Computed values

compound & symmetry & case & method & remark & result \\
\hline
WNaKO2F4 & P4/nmm & oxygen-site nitrogen (site 1 of 2), 25% N doping & hybrid DFT (HSE06) & - & cell parameter a 5.983 Å; lattice constant c 8.537 Å; average distance from the dopant atom to the nearest neighboring atom 1.725 Å; volumetric strain based on volume per atom 0.570 % \\
InTa4Se4S4 & F-43m & - & PET-MAD-S 1.6 (machine-learned potential) & - & cell volume per atom 22.4 Å³ per atom \\
SnZrSe4 & P-1 & - & r2SCAN+D3(BJ) & - & cell parameter a 3.792 Å; cell length b 6.610 Å; lattice constant c 6.682 Å; crystal density 5.505 g/cc; average nearest-neighbor distance 2.689 Å; mean Zr–neighbor distance (6 nearest neighbors) 2.704 Å \\
Pt2CoRh6 & - & (100) thin film, approximately 11 Å thick, indexed in the unit cell of the ordered structure & HISS & - & DOS within ~0.2 eV of EF 0.331 states/eV per atom; electron spin polarization in an energy window around EF -1.33 %; maximum local spin moment 2.488 Bohr magnetons \\
double perovskite IrLa2MgO6 & - & (010)-oriented surface, slab thickness = 11.2 Å & DFT (PBEsol) & - & surface energy σ 1.45 J/m^2 \\
monoclinic barium bismuthate & C2/m & - & rSCAN & doubtful: it includes the strain energy of another functional's geometry & formation enthalpy -2.04 eV atom⁻¹ \\
AuSbTe & C2/c & (110)-oriented surface, slab thickness = 12.6 Å & DFT (r2SCAN) & - & theoretical minimum direct band gap 0.474 eV \\
GaIn6As7 & I-4m2 & neutral arsenic vacancy (site 2 of 4), 28 atoms per supercell, pure elements as reference & optB88-vdW & doubtful: it includes the strain energy of another functional's geometry & formation energy 2.03 eV \\
Ag2SiTe3 & Cm & - & DFT (r2SCAN) & - & cell volume per atom 30.5 Å³ per atom \\
Sn4PtIrCa2 & Amm2 & - & DFT (PBEsol) & - & formation enthalpy -0.69 eV atom⁻¹ \\
Cd2SSe & Pmmn & (100)-oriented surface, slab thickness = 3.9 Å & rMS-RPBEl & - & ionization energy 5.23 eV \\
Ag3Pt & I4/mmm & (100)-oriented surface, slab thickness = 6.1 Å & r2SCAN+SOC & - & surface energy σ 1.28 J/m^2 \\
AgRh2Se4 & I41/amd & selenium-site chlorine, 1 of 16 replaced & r2SCAN+SOC & - & DOS within ~0.4 eV of EF 0.429 states/eV per atom \\
Ga4Cu4Ca3 & I-43m & copper-site platinum, 1 of 16 replaced & r2SCAN+SOC & - & DOS within ~0.4 eV of EF 0.427 states/eV per atom \\
Al3Zn4AgBa2 & P-4m2 & silver-site lead, 1 of 4 replaced & hybrid DFT (HSE06) & - & substitutional energy -0.39 eV \\
Pd9AgSn2 & P4/mmm & - & DFT-LDA & - & DOS within ~0.4 eV of EF 0.788 states/eV per atom \\
wolframite-type magnesium tungstate & P2/c & (001)-oriented surface, slab thickness = 9.9 Å & DFT-LDA & doubtful: it includes the strain energy of another functional's geometry & surface energy σ 1.41 J/m^2 \\
Hg3SeTe2 & Imm2 & mercury-site gold (next to 2 Se and 2 Te), 1 of 15 replaced & vdW-DF & doubtful: it includes the strain energy of another functional's geometry & substitutional energy 1.40 eV \\
ScLiI4 & C2/m & two-dimensional crystal, 2-layer slab & rVV10 & - & cleaving energy 0.28 J/m^2 \\
silicon dichloride & Pnma & neutral interstitial lithium, supercell of 24 atoms & r2SCAN+D3(BJ) & - & largest displacement magnitude among host-lattice atoms 0.298 Å \\
Sn3Mg4GeN8 & P1 & - & hybrid DFT (HSE06) & - & alloy formation enthalpy from the Pna21 parent compounds MgGeN2 and MgSnN2 9.848 meV/atom \\
iridium monosilicide & P21/c & (100)-oriented surface, slab thickness = 16.8 Å & HISS & doubtful: it includes the strain energy of another functional's geometry & surface energy σ 2.05 J/m^2 \\
CuTa & P4/nmm & (001)-oriented surface, slab thickness = 15.1 Å & AM05 & - & DOS within ~0.2 eV of EF 1.047 states/eV per atom \\
YBa3Sb2O9 & P-3m1 & neutral oxygen vacancy (next to 2 Sb), 30 atoms per supercell, pure elements as reference & hybrid DFT (HSE06) & doubtful: it includes the strain energy of another functional's geometry & formation energy 2.71 eV \\